First-principles data

With DFT-r2SCAN, we obtain for a (001) slab of cerium niobium oxide (CeNbO4) (I41/a) (5.6 Å thick film) a maximum site-projected spin moment of 0.951 μB.
With DFT-r2SCAN, we obtain for a (10-10) slab of TlLi2AsI6 (R-3) (8.3 Å thick film) a conduction band minimum below the vacuum level of 4.76 eV.
With r2SCAN+SOC, we obtain for Pb_In in Zr-In compound Zr5In (P-62m) (1/6 substitution) a density of electronic states g(E) within roughly 0.4 eV on either side of the Fermi level of 0.930 states/eV per atom.
With PBEsol+D3, we obtain for a two-dimensional (2D) nanosheet of bismuth indium telluride (BiInTe3) (P21/m) (thickness of 2 layers) a conduction band minimum below the vacuum level of 4.79 eV.
Calculations on V_Ru (q = 0) (next to 8 Hf) in Hf-Zr-Ru compound Hf3ZrRu4 (Pmmm) (32 atoms per supercell, pure elements as reference) with DFT-r2SCAN yield a formation energy E_f of 2.55 eV.
With PET-OMat-S+D3(BJ) (machine-learned potential), we obtain for the (11-20) surface of InGa2AlP4 (P3m1) (3.9 Å film) a surface energy per unit area of 0.77 J m⁻².
Calculations on N_C (q = 0) in W2VCN2 (P-6m2) (simulation box of 24 atoms) with DFT-r2SCAN yield a density of electronic states g(E) within roughly 0.4 eV on either side of the Fermi level of 0.399 states/eV per atom.
With PET-OMat-S+D3(BJ) (machine-learned potential), we obtain for a (100) slab of potassium vanadium oxide (K3VO4) (I-42m) (11.1 Å thick film) a surface energy per unit area of 0.43 J m⁻².